Simulation summary

At the revPBE level, LiCdPO4 (Pnma) shows a theoretical band gap of 3.55 eV. According to WC, cubic rubidium tribromoplumbate (Pm-3m) (P = 2 GPa) has a theoretical band gap of 1.31 eV. According to LAK, LiCu6Cd (P4/mmm) has a theoretical band gap of 0.00 eV. At the LAK level, Sc4InN5 (R-3m) (ε_[11-20] = +1.5%, uniaxial) shows a theoretical band gap of 1.05 eV. According to DFT (r2SCAN), Pt3PdSi4 (Pm) (ε_[100] = +1.5%, uniaxial) has a theoretical band gap of 0.00 eV. At the hybrid DFT (HSE06) level, KCO2 (Pbam) (+4.5% shear strain between [010] and [001]) shows a theoretical band gap of 4.49 eV. According to HSE06@PBE, GaIn3O6 (R3) has a theoretical band gap of 2.90 eV. Experiment gives ZnO (F-43m) a band gap of 3.27 eV (zinc blende). According to B3LYP, ZnO (F-43m) has a theoretical band gap of 2.36 eV. At the GW (G0W0 from PBE) level, BiNbI8 (C2/m) shows a theoretical band gap of 0.90 eV. When Ga0.75Al0.25As (alloy, F-43m) is measured, the band gap is 1.81 eV (film, 300 K, direct, reflectivity). According to WC, luzonite Ga3AlAs4 (P-43m) (+2.4% biaxial (001) strain at constant perpendicular cell length) has a theoretical band gap of 0.31 eV. At the DFT (r2SCAN) level, TiNbMo2 (C2/m) (shear strain of +4.5% between the [001] and [010] directions) shows a theoretical band gap of 0.00 eV. At the HSEsol level, Mg2AsCl (R3m) shows a theoretical band gap of 0.54 eV.